Simulation summary

We ran r2SCAN on the (100) surface of Pd7Au5 in C2/m (12.8 Å film) and found that its mean distance to the nearest neighbour is 2.792 Å, its distance between the film's outermost nuclei is 11.41 Å and its shortest distance between two atoms is 2.776 Å. We ran PBEsol on the (100) surface of SnGeSSe in Pmmn (8.0 Å film) and found that its mean distance to the nearest neighbour is 2.518 Å, its distance between the film's outermost nuclei is 6.208 Å and its shortest distance between two atoms is 2.420 Å. When the (110) surface of ScAuZnAl in F-43m (9.1 Å film) is calculated with r2SCAN, the mean distance to the nearest neighbour is 2.703 Å, the distance between the film's outermost nuclei is 7.919 Å and the shortest distance between two atoms is 2.633 Å. We ran HSE06 on the (11-20) facet of InAl3P2Sb2 in P3m1, #156 (film 6.3 angstroms in thickness) and found that its mean distance to the nearest neighbour is 2.478 Å, its distance between the film's outermost nuclei is 4.882 Å and its shortest distance between two atoms is 2.308 Å. When the (110) facet of gallium vanadate in Cmcm, #63 (film 9.2 angstroms in thickness) is calculated with HSE06, the mean distance to the nearest neighbour is 1.704 Å, the distance between the film's outermost nuclei is 7.801 Å and the shortest distance between two atoms is 1.601 Å. When the (010) facet of Zr2Ta3Si4 (zirconium tantalum silicide) in P2_1/c, #14 (film 6.8 angstroms in thickness) is calculated with r2SCAN, the mean distance to the nearest neighbour is 2.566 Å, the distance between the film's outermost nuclei is 5.588 Å and the shortest distance between two atoms is 2.485 Å. We ran r2SCAN on the (0001) facet of Co2AlGe2 (cobalt aluminum germanide) in P-3m1, #164 (film 14.1 angstroms in thickness) and found that its mean distance to the nearest neighbour is 2.370 Å, its distance between the film's outermost nuclei is 12.65 Å and its shortest distance between two atoms is 2.334 Å. When the (001) surface of MgZrCo in Cmcm (11.9 Å film) is calculated with r2SCAN, the mean distance to the nearest neighbour is 2.573 Å, the distance between the film's outermost nuclei is 10.16 Å and the shortest distance between two atoms is 2.475 Å. We ran HSE06 on the (11-20) facet of LiVSe2 (lithium vanadium selenide) in R3m, #160 (film 16.8 angstroms in thickness) and found that its mean distance to the nearest neighbour is 2.458 Å, its distance between the film's outermost nuclei is 16.48 Å and its shortest distance between two atoms is 2.296 Å. We ran r2SCAN on the (0001) facet of intermetallic Ta2Co3Au2 in R-3m, #166 (film 19.9 angstroms in thickness) and found that its mean distance to the nearest neighbour is 2.502 Å, its distance between the film's outermost nuclei is 18.61 Å and its shortest distance between two atoms is 2.399 Å. We ran PBEsol on the (10-10) surface of BaCu4As2 in R-3m (6.0 Å film) and found that its mean distance to the nearest neighbour is 2.477 Å, its distance between the film's outermost nuclei is 6.616 Å and its shortest distance between two atoms is 2.316 Å. We ran HSE06 on the (100) facet of Cs2PdHgCl6 (cesium palladium mercury chloride) in I4/mmm, #139 (film 14.8 angstroms in thickness) and found that its mean distance to the nearest neighbour is 2.567 Å, its distance between the film's outermost nuclei is 14.19 Å and its shortest distance between two atoms is 2.286 Å. When the (100) facet of YAgS2 (yttrium silver sulfide) in P2/m, #10 (film 13.0 angstroms in thickness) is calculated with HSE06, the mean distance to the nearest neighbour is 2.563 Å, the distance between the film's outermost nuclei is 11.44 Å and the shortest distance between two atoms is 2.487 Å. We ran HSE06+D3 on a sheet of arsenic selenide in P-3m1, #164 (thickness 1 layer) and found that its mean distance to the nearest neighbour is 2.632 Å, its height between the outermost atoms is 6.382 Å and its lattice constant a is 3.739 Å. We ran r2SCAN on the (010) facet of intermetallic CaRhZn in Pnma, #62 (film 6.6 angstroms in thickness) and found that its mean distance to the nearest neighbour is 2.623 Å, its distance between the film's outermost nuclei is 4.881 Å and its shortest distance between two atoms is 2.417 Å. When the (001) facet of intermetallic WCr2 in I4/mmm, #139 (film 13.2 angstroms in thickness) is calculated with PBEsol, the mean distance to the nearest neighbour is 2.512 Å, the distance between the film's outermost nuclei is 11.67 Å and the shortest distance between two atoms is 2.492 Å. We ran r2SCAN on the (100) facet of intermetallic LaCo2Ga5 in Immm, #71 (film 6.0 angstroms in thickness) and found that its mean distance to the nearest neighbour is 2.442 Å, its distance between the film's outermost nuclei is 4.394 Å and its shortest distance between two atoms is 2.287 Å. When the (001) facet of intermetallic Sc8Ta in I4/mmm, #139 (film 6.7 angstroms in thickness) is calculated with r2SCAN, the mean distance to the nearest neighbour is 2.966 Å, the distance between the film's outermost nuclei is 4.633 Å and the shortest distance between two atoms is 2.871 Å. We ran r2SCAN on the (100) facet of Si2CGe in Fmm2, #42 (film 3.5 angstroms in thickness) and found that its mean distance to the nearest neighbour is 1.859 Å, its distance between the film's outermost nuclei is 3.342 Å and its shortest distance between two atoms is 1.801 Å. When the (101) facet of intermetallic CaNi4Sn2 in I4/mcm, #140 (film 13.6 angstroms in thickness) is calculated with r2SCAN, the mean distance to the nearest neighbour is 2.531 Å, the distance between the film's outermost nuclei is 12.76 Å and the shortest distance between two atoms is 2.303 Å. When the (010) facet of SrCuBiSe3 (strontium copper bismuth selenide) in P2_1/m, #11 (film 8.2 angstroms in thickness) is calculated with HSE06, the mean distance to the nearest neighbour is 2.638 Å, the distance between the film's outermost nuclei is 6.893 Å and the shortest distance between two atoms is 2.385 Å. When the (11-20) facet of intermetallic Zn3Al in R-3m, #166 (film 8.4 angstroms in thickness) is calculated with r2SCAN, the mean distance to the nearest neighbour is 2.617 Å, the distance between the film's outermost nuclei is 6.967 Å and the shortest distance between two atoms is 2.585 Å. We ran PBEsol on a (311) film of PtAl2 (about 7 Å thick, with Ni for the outermost Al) and found that its mean distance to the nearest neighbour is 2.453 Å, its height between the outermost atoms is 5.463 Å and its distance from a replaced site to the nearest atom of the rest of the film is 2.405 Å. We ran PBEsol on the (001) surface of CdHgTe2 in Pnma (18.0 Å film) and found that its mean distance to the nearest neighbour is 2.768 Å, its distance between the film's outermost nuclei is 15.28 Å and its shortest distance between two atoms is 2.724 Å. When the (11-20) facet of TaNb2VN4 (tantalum niobium vanadium nitride) in P-6m2, #187 (film 4.3 angstroms in thickness) is calculated with PBEsol, the mean distance to the nearest neighbour is 2.038 Å, the distance between the film's outermost nuclei is 2.785 Å and the shortest distance between two atoms is 1.941 Å. When the (100) facet of BaAu4As2 (barium gold arsenide) in C2/m, #12 (film 12.0 angstroms in thickness) is calculated with r2SCAN, the mean distance to the nearest neighbour is 2.596 Å, the distance between the film's outermost nuclei is 11.05 Å and the shortest distance between two atoms is 2.401 Å. When the (110) facet of intermetallic Fe2Pt3Ni in P4/mmm, #123 (film 7.6 angstroms in thickness) is calculated with r2SCAN, the mean distance to the nearest neighbour is 2.604 Å, the distance between the film's outermost nuclei is 5.749 Å and the shortest distance between two atoms is 2.562 Å. When a (001) film of CsHg2GaSe4 (cesium mercury gallium selenide) (≈9-Å-thick layer with the outermost Hg substituted by Cu, indices in the ordered crystal's lattice basis) is calculated with PBEsol, the mean distance to the nearest neighbour is 2.519 Å, the height between the outermost atoms is 7.170 Å and the distance from a replaced site to the nearest atom of the rest of the film is 2.247 Å. We ran HSE06 on the (100) surface of KBa2BiO5 in Immm (8.6 Å film) and found that its mean distance to the nearest neighbour is 2.271 Å, its distance between the film's outermost nuclei is 6.869 Å and its shortest distance between two atoms is 2.070 Å. When the (100) surface of Pd7InSb2 in I4/mmm (4.0 Å film) is calculated with r2SCAN, the mean distance to the nearest neighbour is 2.611 Å, the distance between the film's outermost nuclei is 2.704 Å and the shortest distance between two atoms is 2.555 Å. When a sheet of BiTeSe4 in P2/m (2 layers) is calculated with r²SCAN+D3(BJ), the mean distance to the nearest neighbour is 2.801 Å, the height between the outermost atoms is 9.315 Å and the mean spacing of the layers is 5.926 Å. We ran r2SCAN on the (11-20) facet of Sc4GaC2Bi in P-6m2, #187 (film 8.4 angstroms in thickness) and found that its mean distance to the nearest neighbour is 2.338 Å, its distance between the film's outermost nuclei is 6.978 Å and its shortest distance between two atoms is 2.135 Å.